LaSe$_{2}$Te$_{2}$V (P$\bar{6}$m2) | PBE+D3(BJ) | V/N: 27.2 A^3/atom
MoNiSi$_{4}$ (R$\bar{3}$m) | GGA-PBEsol | calculated bandgap: 0.00 eV
cubic cadmium(II) telluride, at 2 gigapascals | GGA-PBE | electron effective mass m*: 0.06 m_0 [experimental value: CdTe (F-43m) at ambient pressure: electron mass 0.1 m_e (298 K)]
Pb$_{2}$Se$_{3}$Sn (I4/mmm), at 2 gigapascals | GGA-PBEsol | lattice constant a: 4.230 angstrom | lattice parameter c: 17.95 angstrom | crystal density: 7.960 g/cc | mean nearest-neighbour (NN) spacing: 2.962 angstrom | min. Sn–1NN distance: 2.933 angstrom | longest Sn–neighbour distance in the first coordination sphere: 2.991 angstrom